periclase (MgO), point defect Sr_Mg; r2SCAN with HSE06 band edges + a polaron self-interaction correction (remark: the host's gap may be too narrow); (+1/0) donor level above the valence band: 0.56 eV; (+1/0) donor level below the conduction band: 5.97 eV
Ca-doped monoclinic HfO2 (P21/c) with Ca on 3.12% of cation sites and charge-compensating vacancies on 1.56% of O sites, clamped to the polar phase's (001) plane at -2% biaxial strain, in its own lowest orientation, one quasi-random Hf31CaO63 cell; r2SCAN+rVV10 (remark: not checked against measurements); mean static dielectric constant at fixed strain: 16.3; zero-frequency out-of-plane permittivity, strain-clamped, with the long axis along the film normal and an in-plane twofold axis: 14.3; ⟨ε∞⟩: 4.56; smallest principal static relative permittivity, strain-clamped: 13.9; intermediate principal low-frequency dielectric constant at constant strain, ionic plus electronic: 17.2; largest eigenvalue of the static dielectric tensor at fixed strain: 17.9
Ru(CH3)Cl3(ads) on RuAl(100) with Al termination; RPBE//rev-vdW-DF2 (remark: the same calculation in rev-vdW-DF2 missed its lab check); E_f (vs. Ru(s), CH4(g), HCl(g), H2(g)): -2.17 eV
clean Ru(0001) surface, N atom (in C8H20N2Si; bonded to 2 C and Si) of reacted SiH2(NEt2)2 (split into C8H20N2Si (on Ru) and 2 × H (on Ru)), coverage 0.63 per nm²; r2SCAN on r2SCAN+rVV10 geometries (remark: other products may be lower); ground-state Bader charge of N: -1.54 e; atoms-in-molecules (AIM) charge on N with the core vacancy present and its charge counted: -1.34 e; increase in the adsorbate's Bader electron population with the core hole (an overestimate of the charge transfer): 0.67